Task: estimate the r2SCAN with half a core hole result for an O atom (of a hydroxyl; neighbours Ga at 1.86 Å (which has 4 O), Zn at 1.91 Å (4 O); H at 1.005 Å; 1.0 Å from the defect) at interstitial H (charge +1; as a hydroxyl; nearest metals Zn at 2.4 Å, Ga at 2.5 Å, Zn at 2.6 Å, Zn at 2.8 Å and Zn at 2.9 Å) in amorphous In-Ga-Zn oxide (In:Ga:Zn = 1:3:6) (remark: such values missed their lab check; a learned potential made the glass).
Answer: O K-edge XAS onset shift vs. the same atom in the defect-free structure 2.15 eV and defect-induced shift of the same atom's O K-edge absorption centroid 1.52 eV

Q: What does r2SCAN+rVV10 give for Au_ads on free-standing monolayer puckered GeSe?
A: The charge state with the lowest formation energy at midgap E<sub>F</sub> is 0.00 e.